Al3 Co1 Cu2 Li1 Sc1 Zr1 [Pm] / HSE06 / heat of formation: -0.27 eV per atom
Ba3CaO4 [Cmmm] / HSE06 / heat of formation: -2.58 eV per atom
Cu1 F6 Pb1 [P-3] / r2SCAN (remark: doubtful: it includes the strain energy of another functional's geometry) / heat of formation: -1.94 eV per atom
TaIr3O8 [R-3] / MS0 (remark: doubtful: it includes the strain energy of another functional's geometry) / heat of formation: -1.21 eV per atom
YMn3Ni2 [P6/mmm] / PET-OMat-S (machine-learned potential) (remark: not the ground state) / heat of formation: -0.11 eV per atom
BaMgAg2As2O8 [P-3] / r2SCAN / heat of formation: -1.79 eV per atom
In5Al2As3Sb4 [R3m] / vdW-DF-cx (remark: doubtful: it includes the strain energy of another functional's geometry) / heat of formation: -0.15 eV per atom
As3 Ga7 N3 Sb1 [Imm2] / PBEsol / heat of formation: -0.11 eV per atom
B1 Pd1 Pt1 [Fdd2] / PBEsol / heat of formation: -0.30 eV per atom
Pb8 Si3 Sn1 [P3m1] / LDA (remark: doubtful: it includes the strain energy of another functional's geometry) / heat of formation: 0.41 eV per atom
Nb1 O8 Sc2 Ta1 [P2] / PBEsol / heat of formation: -3.24 eV per atom
Cd1 Li2 Mg1 Sb2 [P-4m2] / HSE06 / heat of formation: -0.57 eV per atom